First-principles data

1. polar orthorhombic (Pca21) Hf₀.₅Zr₀.₅O₂ with Cd on 3.12% of the cation sites and compensating vacancies on 1.56% of the O sites, fully relaxed, one Zr₁₆Hf₁₅CdO₆₃ SQS, uniform shift-across (SA) switching path through Pbcm, O passing through the cation planes: r2SCAN+rVV10 (remark: not checked against measurements) switching barrier 148.4 meV per formula unit, energy of the reversed state relative to the start, with the dopants left in place 0.9 meV per formula unit, spontaneous polarization (half the charge switched along c) 65.5 μC/cm²
2. polar orthorhombic (Pca21) HfO2 with V on 6.25% of the cation sites and N on 3.12% of the anion sites, stress-free, one quasi-random Hf30V2O62N2 cell, lowest unconstrained path found for polarization reversal in 32 formula units: DFT (LDA) (remark: not checked against measurements; the saddle is unconfirmed) switching barrier 48.8 meV per formula unit
3. wurtzite GaN doped with Zr (6.25% of cation sites), charge-compensated by cation vacancies (2.08% of cation sites), zero external stress, single Ga₄₄Zr₃N₄₈ SQS cell, concerted ferroelectric switching via layered hexagonal geometry: DFT-r2SCAN (remark: not checked against measurements) switching barrier 386.4 meV per formula unit, energy of the reversed state relative to the start, with the dopants left in place 2.1 meV per formula unit, spontaneous polarization (half the charge switched along c) 127.3 μC/cm²
4. polar orthorhombic Hf₀.₅Zr₀.₅O₂ (space group 29) with a cation-site Ge fraction of 6.25%, (001) layer, -3% biaxial strain, one quasi-random Hf₁₅Zr₁₅Ge₂O₆₄ structure, lowest polarization-inversion path found with no constraint on the path, 32 formula units: DFT-PBEsol (remark: not checked against measurements) switching barrier 18.9 meV per formula unit